K3OI (100) [Pm-3m]/Si (100) [Fd-3m] interface / r²SCAN+rVV10 with HSE06 band edges / valence offset (film less substrate) -1.76 eV / conduction offset (film less substrate) -0.523 eV
PbS (111) [Fm-3m]/Be2C (111) [Fm-3m] interface / r²SCAN+rVV10 with HSE06 band edges / valence offset (film less substrate) -0.0795 eV / conduction offset (film less substrate) -1.55 eV
Immm LiC(101) on P63mc AlN(10-10) / r²SCAN+rVV10 with HSE06 band edges / valence offset (film less substrate) -0.600 eV / conduction offset (film less substrate) -1.60 eV
R-3m CuRhO2(01-12) on I-4 ZnIn2Te4(100), fit 2 / r²SCAN+rVV10 with HSE06 band edges / valence offset (film less substrate) -0.548 eV / conduction offset (film less substrate) 0.297 eV
P21/m HfSe3(001) on R-3c Al2O3(01-12) / r²SCAN+rVV10 with HSE06 band edges / valence offset (film less substrate) 2.30 eV / conduction offset (film less substrate) -5.07 eV
CaCl2 (110) [Pnnm]/B6P (10-11) [R-3m] interface / r²SCAN+rVV10 with HSE06 band edges / valence offset (film less substrate) -1.55 eV / conduction offset (film less substrate) 2.29 eV
ZnSiO3 (110) [C2/c]/HfGeO4 (001) [I4_1/a] interface / r²SCAN+rVV10 with HSE06 band edges / valence offset (film less substrate) -0.182 eV / conduction offset (film less substrate) -0.875 eV
Mg2Si (111) [Fm-3m]/SnSb2Te4 (0001) [R-3m] interface / r²SCAN+rVV10 with HSE06 band edges / valence offset (film less substrate) 0.477 eV / conduction offset (film less substrate) 0.796 eV
Pnma Li3PO4(100) on 4H SiC(10-10) / r²SCAN+rVV10 with HSE06 band edges / valence offset (film less substrate) -3.11 eV / conduction offset (film less substrate) 1.71 eV
AgGaS2 (101) [I-42d]/InGaAs2 (100) [P-4m2] [zincblende (110)] interface, coincidence cell 2 / r²SCAN+rVV10 with HSE06 band edges / valence offset (film less substrate) -0.961 eV / conduction offset (film less substrate) 0.751 eV
ZnIn2Te4 (001) [I-4]/ZnGa2O4 (100) [Fd-3m] interface, coincidence cell 2 / r²SCAN+rVV10 with HSE06 band edges / valence offset (film less substrate) 2.91 eV / conduction offset (film less substrate) -0.0659 eV
ThCl4 (101) [I4_1/amd]/Ge (111) [Fd-3m] interface / r²SCAN+rVV10 with HSE06 band edges / valence offset (film less substrate) -3.78 eV / conduction offset (film less substrate) 0.623 eV